{"formula": "calcium manganese oxide Ca3Mn2O5", "sg": "Immm, no. 71", "xc": "PBEsol", "density of states within about 0.2 eV of the Fermi level [states/eV per atom]": 0.153, "spin polarisation near the Fermi level [%]": -36.43, "largest spin moment on one atom [μB]": 2.727}
{"formula": "Ba3HfTiSnO9", "sg": "P3m1, no. 156", "xc": "r²SCAN", "formation energy [eV/atom]": -3.18}
{"formula": "manganese mercury telluride Mn3HgTe4", "sg": "Pm, no. 6", "xc": "rev-vdW-DF2+SOC", "remark": "not the ground state", "magnetic moment [μB/atom]": 1.85}
{"formula": "CrC (chromium monocarbide)", "sg": "Fm-3m, no. 225", "case": "ε_biax = -0.8% in the (110) plane", "xc": "PBEsol", "volume [Å³/atom]": 8.1}
{"formula": "intermetallic TaNbRu3Co3", "sg": "P4mm, no. 99", "xc": "r²SCAN", "density of states within about 0.2 eV of the Fermi level [states/eV per atom]": 1.001}
{"formula": "Na2HOBr", "sg": "P21/m, no. 11", "xc": "r2SCAN+D3(BJ)", "electron effective mass [m_e]": 0.37}
{"formula": "Cs3BS2O", "sg": "Pm, no. 6", "xc": "HLE16", "mean electronic relative permittivity": 1.992, "long-wavelength refractive index (mean over directions)": 1.412}
{"formula": "ordered Cd0.75Hg0.25TlCl", "sg": "I-42m, no. 121", "case": "(001) in-plane biaxial strain of +2.4%, no out-of-plane cell relaxation", "xc": "HSE06", "computed band gap [eV]": 0.00}
{"formula": "Ge5Si", "sg": "I-4m2", "xc": "HSE06", "volume [Å³/atom]": 22.3}
{"formula": "intermetallic LaZn3", "sg": "P63/mmc, no. 194", "xc": "HSE06", "computed band gap [eV]": 0.00}
{"formula": "ordered In0.75Al0.25As", "sg": "Pmm2, no. 25", "xc": "MACE-MPA-0 (machine-learned potential)", "formation energy [eV/atom]": -0.29}
{"formula": "thallium cadmium bismuth chloride TlCdBiCl6", "sg": "P312, no. 149", "xc": "r²SCAN", "remark": "without LO-TO splitting", "highest zone-center phonon [cm-1]": 248}